crystal	symmetry	system	theory	theoretical minimum direct energy gap [eV]
Si2N2O	Cmc21	-3% biaxial strain in the (001) plane	GW (G₀W₀@PBE)	7.649
KHF2	I4/mcm	+1.5% uniaxial strain along [100]	DFT (LDA)	7.298